Computed values

When intermetallic Ni3Pt2Al4 (C2/m) is calculated with DFT (r2SCAN), the real part of the relative permittivity at 633 nm is -4.5 and the imaginary dielectric function ε_2(633 nm) is 13.

When erbium cobalt boride (ErCo3B2) (P6/mmm) is calculated with DFT (r2SCAN), the magnitude of the B quadrupole coupling constant is 0.249 MHz and the highest NQR transition frequency for B is 0.125 MHz.

We ran r2SCAN+rVV10 on francium zinc bromide (Fr3ZnBr5) (I4/mcm) and found that its zinc 3d occupation number per atom is 10, its barycentre of the filled part of the Zn 3d band referenced to the valence band edge E_v is -5.55 eV, its bromine 4p occupation number per atom is 5.7 and its barycentre of the filled part of the Br 4p band referenced to the valence band edge E_v is -1.13 eV.

We ran DFT (r2SCAN) on intermetallic TiPd2Pt (Cmcm) and found that its imaginary part of the interband dielectric function at 3 eV is 27 and its imaginary part of the interband dielectric function at 5 eV is 6.9.